{"formula": "ordered MoSe0.25Te1.75", "sg": "P3m1", "case": "neutral V_Te (site 1 of 7), 36-atom simulation cell", "xc": "rev-vdW-DF2", "computed energy gap between occupied and unoccupied states [eV]": 0.000}